With rev-vdW-DF2, we obtain for Ti(cyclo[CCHCHCHCHCH])(C6H6) adsorbed on Si-terminated C54-TiSi2(111) precovered with 15.4 Si per nm² (1.82 nm² cell) (remark: the surface itself rearranges; the layer rearranges into a lower form than its reference; the layer is metastable) a net Bader charge on the adsorbate of -0.01 e, a work function change on adsorption of -1.26 eV and a highest harmonic wavenumber of the adsorbate of 3129 cm-1. Calculations on a S dopant on a Ni site (S_Ni) in B31 nickel monosilicide with r2SCAN meta-GGA (remark: not checked against measurements) yield a lowest principal value of the elastic dipole (positive if it expands the crystal) of 10.1 eV, a middle principal value of the elastic dipole (positive if it expands the crystal) of 14.4 eV and a highest principal value of the elastic dipole (positive if it expands the crystal) of 14.5 eV. With LAK on r2SCAN geometries, we obtain for an O atom (bonded to 2 Ga and 1 Zn; 2.73 Å from the defect) (the higher in coupling of 2 such) at an O vacancy holding two H (charge 0; as two H on metals; the missing O was bonded to 2 Ga and 2 Zn; nearest metals Ga at 1.9 Å, Zn at 2.3 Å, Zn at 2.7 Å, Zn at 3.0 Å and Ga at 3.0 Å) in amorphous Ga-Zn oxide (Ga:Zn = 1:1) (remark: such values missed their lab check; a learned potential made the glass) a quadrupole coupling C_Q of ¹⁷O of 5.85 MHz. Calculations on antipolar orthorhombic (Pbca) Hf0.5Zr0.5O2 with La on 6.25% of the cation sites, Ti on 3.12% of the cation sites and compensating vacancies on 1.56% of the O sites (stress-free, one quasi-random Zr15Hf14La2TiO63 cell) with HSE06 on r2SCAN+rVV10 geometries (remark: not checked against measurements) yield an energy relative to the polar Pca21 phase of -5.4 meV per formula unit.